{"compound": "(101) face of alpha-cristobalite SiO2 carrying 4.9 hydroxyls per square nanometre as single silanols", "system": "O atom (in C8H21HfN2O2; bonded to H and C; accepting 2 H bonds from O, donating an H bond to O) of the adsorbed product of the step O-Hf(NEtMe)3* + glycol → O-Hf(NEtMe)2(OCH2CH2OH)* + HNEtMe (earlier: Hf(NEtMe)4 binds at O-H and loses NEtMe as HNEtMe), adsorbed at an areal density of 0.61/nm²", "method": "HSE06 ΔSCF on r²SCAN+rVV10 geometries", "remark": "its lab check passed, but had no case like this; the product may have lower forms", "binding energy Eb of the oxygen 1s level with respect to the vacuum level of the surface without adsorbates (calibrated to one measured line) [eV]": 539.10, "binding energy offset of the oxygen 1s photoemission peak from the substrate's own peak [eV]": 1.15}